Simulation summary

FeNiPdPt [#25], (100) biaxial strain, ε = -2.4% by MACE-MPA-0 (machine-learned potential) => V/N 13.5 Å3/atom